Simulation summary

trigonal magnesium orthosilicate (P-3m1, No. 164), Re(Mg) (site 1 of 2), site fraction 1/8 / HSE06+SOC / calculated largest energy gap near the Fermi level 3.959 eV; vs experiment: undoped Mg2SiO4 (forsterite, Pnma): band gap 7.8 eV
(010)-oriented monoclinic lithium monoarsenide surface (P21/c, No. 14), film 10.5 angstroms in thickness / PET-MAD-S 1.6 (machine-learned potential) / surface energy σ 0.6 J/m^2